Simulation summary

With r²SCAN, we obtain for a neutral Mg vacancy in SrMg(SO4)2 (R-3) (Mg-rich) a formation energy of the unrelaxed defect of 11.67 eV and a change in total magnetization of 2 Bohr magnetons. With r²SCAN with HSE06 band edges, we obtain for interstitial H in ilmenite-type MgGeO3 (R-3) (in the growth that favours it most) a formation energy ΔE_f with the Fermi level at the center of the bandgap of 0.93 eV. With r²SCAN with HSE06 band edges, we obtain for a Mg_In center in In6WO12 (R-3) (in the growth that favours it most) a formation energy ΔE_f with the Fermi level at the center of the bandgap of 1.51 eV. Calculations on the (101) surface of tetragonal SrZrO3 (I4/mcm) (ending in half a plane of SrO over O, from the bulk band edges) with r²SCAN yield an E_vac − E_VBM of 6.56 eV. With r²SCAN+rVV10, we obtain for a (0001)-oriented RbGdS2 surface (R-3m) (terminated by half a plane of Rb, with S beneath) a magnetization integrated within the sphere around each topmost Gd atom of 6.96 Bohr magnetons. With r²SCAN, we obtain for a (210)-oriented α-BaCu2S2 surface (Cu-terminated, with Cu and Ba beneath, from the bulk band edges) an E_vac − E_VBM of 3.69 eV. With r²SCAN, we obtain for a (01-12)-oriented Ag2NiCr3Se8 surface (R-3m) (terminated by 2 Se, with NiCr beneath) a work function φ of 5.68 eV. Calculations on a Va_As center in SiAsTe3 (R-3) with HSE (remark: From another starting structure this defect rearranged the whole cell, so a lower form exists, its energies are upper limits, and its levels may be wrong) yield a (0/1-) thermodynamic transition level above the valence band edge of 0.00 eV, a (0/1-) thermodynamic transition level below the conduction band edge of 1.03 eV, a (1-/2-) thermodynamic transition level above the valence band edge of 0.02 eV, a (1-/2-) thermodynamic transition level below the conduction band edge of 1.01 eV, a (2-/3-) thermodynamic transition level above the valence band edge of 0.04 eV and a (2-/3-) thermodynamic transition level below the conduction band edge of 0.98 eV. Calculations on a random alloy of W0.75Zr0.25S2 (R3m) with r²SCAN+rVV10 yield a mean nearest-neighbour W–S distance of 2.42 Å and a mean nearest-neighbour Zr–S distance of 2.54 Å. Calculations on the (112) surface of Ba2Pd4AgSb3 (P-4m2) (ending in PdSb over Ba2Pd2AgSb) with r²SCAN yield a work function φ of 3.63 eV. Calculations on O on As's site in BeZnGe2As4 (I-4) (in the growth that favours it most) with r²SCAN with HSE06 band edges yield an E_form at the VBM (q = +1) of 4.18 eV, an E_form at the VBM (q = 0) of 3.97 eV, an E_form at the VBM (q = -1) of 4.37 eV, an E_form at the VBM (q = -2) of 5.73 eV and an E_form at the VBM (q = -3) of 7.17 eV. Calculations on the W_Hf-Sr_Hf associate in ordered Hf0.5Zr0.5O2 (Pc) (an ordered alloy) with HSE (remark: the host may rearrange around Sr_Hf–W_Hf(+3); the host may rearrange around Sr_Hf(+2)) yield a pair binding energy (isolated defects minus complex) for Fermi level at the host's own trapped hole's level of -0.05 eV.